DFT (LDA) predicts that the (010) surface of CdHg4SeTe4 (Imm2, no. 44) (6.8 Å film) has an ionization energy of 5.07 eV.
HSE06+D3 predicts that a 2D sheet of La2SnI2 (P-3m1, no. 164) (3 layers) has a calculated smallest direct gap of 0.729 eV.
HSE12 gives the (100) surface of CoAg3Cu2 (C2/m, no. 12) (12.3 Å film) a calculated band gap of 0.00 eV.
DFT-PBEsol gives the (001) surface of CaCrO3 (Pnma) (10.5 Å film) (remark: not the ground state) a work function of 4.58 eV.